HCOO/Ru(0001) precovered with cod at a density of 1.3 nm⁻², 1.59 nm² cell, cod: 1,5-cyclooctadiene; RPBE//rev-vdW-DF2 (remark: the same calculation in rev-vdW-DF2 missed its lab check on clean surfaces; the clean surface's cell may differ in width); adsorption energy penalty vs. the clean surface (positive = weaker binding) 0.00 eV
SiH4 adsorbed on a silicon-terminated Mo3Si(110) slab precovered with 5.9 iodine atoms per nm², 1.35 nm² cell; optB88-vdW//rev-vdW-DF2 (remark: the same calculation in rev-vdW-DF2 missed its lab check on clean surfaces; it binds differently on the clean surface); adsorption energy penalty vs. the clean surface (positive = weaker binding) 1.04 eV
SiCl4 adsorbed on a silicon-terminated CoSi2(111) slab precovered with 5.4 cobalt atoms per nm², 1.12 nm² cell; rev-vdW-DF2 (remark: this method missed its lab check on clean surfaces; it binds differently on the clean surface); adsorption energy penalty vs. the clean surface (positive = weaker binding) -0.62 eV
N2(ads) on (CH3)3CN-precovered Mo(110) with a (CH3)3CN areal density of 2.9 × 10^14 cm⁻², 1.75 nm² cell; rev-vdW-DF2 (remark: this method missed its lab check on clean surfaces; the clean surface's cell may differ in width); adsorption energy penalty vs. the clean surface (positive = weaker binding) 0.12 eV
H2 adsorbed on Si-terminated PtSi(011) (axes b < a < c) precovered with 15.8 Si per nm², 1.58 nm² cell; RPBE//rev-vdW-DF2 (remark: the same calculation in rev-vdW-DF2 missed its lab check on clean surfaces; an adsorbed state may be short-lived; the search may have missed a lower arrangement of the layer); adsorption energy penalty vs. the clean surface (positive = weaker binding) 0.02 eV
H2* on Rh(211) at an acac precoverage of 2.2 nm⁻², 1.78 nm² cell, acac: acetylacetonate; rev-vdW-DF2 (remark: this method missed its lab check on clean surfaces; it may split as it lands; the clean surface's cell may differ in width); adsorption energy penalty vs. the clean surface (positive = weaker binding) 0.38 eV
SiH3Cl adsorbed on Si-terminated tetragonal MoSi2(112) precovered with 3.6 (Cp) per nm², 1.65 nm² cell; RPBE//rev-vdW-DF2 (remark: the same calculation in rev-vdW-DF2 missed its lab check on clean surfaces; the search may have missed a lower arrangement of the layer; the clean surface's cell may differ in width); adsorption energy penalty vs. the clean surface (positive = weaker binding) 0.09 eV
Al(CH3)2Cl adsorbed on an aluminum-terminated RuAl(100) slab precovered with 13.0 fluorine atoms per nm², 1.07 nm² cell; RPBE//rev-vdW-DF2 (remark: the same calculation in rev-vdW-DF2 missed its lab check on clean surfaces; the surface itself rearranges; the layer rearranges into a higher form than its reference, and a lower one may exist; an adsorbed state may be short-lived; it binds differently on the clean surface); adsorption energy penalty vs. the clean surface (positive = weaker binding) 0.62 eV
atomic H adsorbed on Al-terminated θ-CuAl2(001) precovered with 1.1 iPr-amd per nm², 1.83 nm² cell, iPr-amd: N,N'-diisopropylacetamidinate; rev-vdW-DF2 (remark: this method missed its lab check on clean surfaces; the clean surface's cell may differ in width); adsorption energy penalty vs. the clean surface (positive = weaker binding) -0.10 eV
SiH3CH3 adsorbed on Ni/Si-terminated NiSi(111) precovered with 1.9 Me-amd per nm², 1.54 nm² cell, Me-amd: N,N'-dimethylacetamidinate; optB88-vdW//rev-vdW-DF2 (remark: the same calculation in rev-vdW-DF2 missed its lab check on clean surfaces; the clean surface's cell may differ in width); adsorption energy penalty vs. the clean surface (positive = weaker binding) -0.08 eV
HCOOH* on Ir(111) at an acac precoverage of 1.9 nm⁻², 1.61 nm² cell, acac: acetylacetonate; optB88-vdW//rev-vdW-DF2 (remark: the same calculation in rev-vdW-DF2 missed its lab check on clean surfaces; the clean surface's cell may differ in width); adsorption energy penalty vs. the clean surface (positive = weaker binding) -0.07 eV
SiH3SiH2* on Co/Si-terminated CoSi(100) bearing 1.3 pre-adsorbed N,N′-diisopropylacetamidinate (iPr-amd) ligands per nm², 1.56 nm² cell, iPr-amd: N,N'-diisopropylacetamidinate; r²SCAN+rVV10//rev-vdW-DF2 (remark: the same calculation in rev-vdW-DF2 missed its lab check on clean surfaces; the slab's lower magnetic state isn't used; the clean surface's cell may differ in width); adsorption energy penalty vs. the clean surface (positive = weaker binding) -0.10 eV